Calculated properties

crystal, system, functional, result
the second transition state in the aqueous cleavage of the Hf-O bond of Hf(OH)2F-OHf(OH)3 (a cluster model of HfO2) by H3PO4, "3 further explicit waters, etchant at 1 mol/L, a path on which the metal first binds the new group; at this point: H transfer", ωB97M-V/SMD//B3LYP-D4, Wiberg bond index of the Hf–O bond to the leaving group 0.30; intrinsic atomic orbital partial charge on the central hafnium atom 1.79 e; IAO-derived partial atomic charge on the O being displaced -0.75 e
transition state in the aqueous cleavage of the Hf-O bond of Hf(OH)3-OHf(OH)3 (a cluster model of HfO2) by acid hydrolysis with H3O⁺, "no further explicit waters, etchant at 1 mol/L, hydrolysis; at this point: Hf-O breaks", ωB97M-V/SMD//B3LYP-D4, Wiberg bond index of the Hf–O bond to the leaving group 0.04; intrinsic atomic orbital partial charge on the central hafnium atom 1.93 e; IAO-derived partial atomic charge on the O being displaced -0.84 e
Hf(OH)3–OSi(OH)3 in aqueous solution, before any attack on the bond shown by the dash, ωB97M-V/SMD//B3LYP-D4, Wiberg bond index of the Hf–O bond to the leaving group 0.79; intrinsic atomic orbital partial charge on the central hafnium atom 1.90 e; IAO-derived partial atomic charge on the O being displaced -0.96 e; E_HOMO -11.060 eV; LUMO level (possibly a diffuse orbital) 0.476 eV
the fourth transition state in the aqueous cleavage of the Hf-O bond of Hf(OH)3-OHf(OH)3 (a cluster model of HfO2) by HF2⁻, "3 further explicit waters, etchant at 1 mol/L, a path on which the metal first binds the new group; at this point: Hf-O breaks", ωB97M-V/SMD//B3LYP-D4, Wiberg bond index of the Hf–O bond to the leaving group 0.07; intrinsic atomic orbital partial charge on the central hafnium atom 1.83 e; IAO-derived partial atomic charge on the O being displaced -0.86 e
the first transition state in the aqueous cleavage of the Hf-O bond of Hf(OH)3-OAl(OH)2(H2O) (a cluster model of doped or mixed HfO2) by H2O2 (keeping its O-O bond), "3 further explicit waters, etchant at 1 mol/L, a path on which the metal first binds the new group; at this point: Hf-O forms", ωB97M-V/SMD//B3LYP-D4, Wiberg bond index of the Hf–O bond to the leaving group 0.45; intrinsic atomic orbital partial charge on the central hafnium atom 1.83 e; IAO-derived partial atomic charge on the O being displaced -0.87 e; bond order (Wiberg) of the nascent Hf–O bond 0.03
second transition state in the aqueous cleavage of the Hf-O bond of Hf(OH)3-OTi(OH)3 (a cluster model of doped or mixed HfO2) by H2O2 (keeping its O-O bond), "3 further explicit waters, etchant at 1 mol/L, a path on which the metal first binds the new group; at this point: Hf-O forms and 2 H transfers", ωB97M-V/SMD//B3LYP-D4, Wiberg bond index of the Hf–O bond to the leaving group 0.54; intrinsic atomic orbital partial charge on the central hafnium atom 1.69 e; IAO-derived partial atomic charge on the O being displaced -0.85 e; bond order (Wiberg) of the nascent Hf–O bond 0.53
intermediate state in Hf-O bond cleavage by H3PO4(aq) in HfO2 modeled as the cluster Hf(OH)3-OHf(OH)3, "3 further explicit waters, etchant at 1 mol/L, a path on which the metal first binds the new group; at this point: with the bond whole and a new group other than water on the metal", ωB97M-V/SMD//B3LYP-D4, Wiberg bond index of the Hf–O bond to the leaving group 0.49; intrinsic atomic orbital partial charge on the central hafnium atom 1.74 e; IAO-derived partial atomic charge on the O being displaced -0.79 e
first intermediate in the aqueous cleavage of the Hf-O bond of Hf(OH)3-OY(OH)2(H2O) (a cluster model of doped or mixed HfO2) by HF2⁻, "3 further explicit waters, etchant at 1 mol/L, a path on which the metal first binds the new group; at this point: with the bond whole and a new group other than water on the metal", ωB97M-V/SMD//B3LYP-D4, Wiberg bond index of the Hf–O bond to the leaving group 0.45; intrinsic atomic orbital partial charge on the central hafnium atom 1.71 e; IAO-derived partial atomic charge on the O being displaced -0.82 e; Wiberg bond order (WBO) of the new hafnium–fluorine bond 0.58